1. CaVScO4 in P2_1/c, no. 14, random mixed crystal: r2SCAN+U cell volume per atom 11 Å3/atom
2. MgSc4O in C2/c, no. 15, neutral V_Sc, 8f site at (0.11, 0.07, 0.94), Sc-rich conditions: r²SCAN unrelaxed defect formation energy 1.94 eV, total moment difference (final − initial) -3.4 μ_B
3. La2BaO4 in Fd-3m, no. 227, Ba_La: r2SCAN with HSE06 band edges (remark: further charges may be stable) ZPL energy for electron capture by the 0 charge state 4.01 eV, relaxation energy for electron capture in charge state 0 0.88 eV, average phonon energy for electron capture in charge state 0 38 meV, lower bound on the Huang–Rhys factor S for electron capture in charge state 0 23.0, classical electron capture barrier ΔEb (initial charge 0) 2.76 eV, peak emission energy Eem for electron capture at charge 0 (if radiative) 3.12 eV
4. BiSe2 in C2/m, no. 12: r2SCAN+rVV10 exfoliation energy per unit area 35.4 meV/Å^2, E_exfoliation 182 meV per atom, ionisation energy of the monolayer 4.69 eV
5. InMg2CuS4 in I-42m, no. 121, F_S: r2SCAN with HSE06 band edges E(+1/0) - E_VBM 1.48 eV, E_CBM - E(+1/0) 0.93 eV, E(0/-1) - E_VBM 1.79 eV, E_CBM - E(0/-1) 0.61 eV
6. stannite CdCu2SiTe4 in I-42m, no. 121, (001) surface, terminated by half a plane of Cu over 2 Te: r2SCAN+rVV10 Δz of surface Cu (positive away from the slab center) -1.26 Å
7. Al2PtIrLa in P4/nmm, no. 129, (100) surface, terminated by Al2PtIrLa over Al2PtIrLa: r²SCAN Δz of surface La (positive away from the slab center) 0.00 Å, Δz of surface Ir (positive away from the slab center) -0.19 Å, Δz of surface Pt (positive away from the slab center) -0.12 Å
8. InCu2BS4 in I-4, no. 82, neutral V_S, S-rich conditions: r²SCAN formation energy 2.3 eV
9. Ag0.75Cu0.25CrSe2 in R3m, no. 160, random mixed crystal: HSE computed bandgap energy 1.1 eV
10. Ba5Nb3.5Ta0.5O15 in P-3m1, no. 164, random mixed crystal: r²SCAN cell volume per atom 14 Å3/atom
11. TiHf3N4 in R-3m, no. 166, (01-18) surface, terminated by TiHf3N4 over TiHf3N4: r²SCAN direction-averaged surface stress (tensile positive) 4.6 N/m
12. β-Si3N4, V_N–V_Si complex: PBE0 E(+2/+1) - E_VBM 0.76 eV, E(+1/0) - E_VBM 1.37 eV, E(0/-1) - E_VBM 1.70 eV, E(-1/-3) - E_VBM 2.79 eV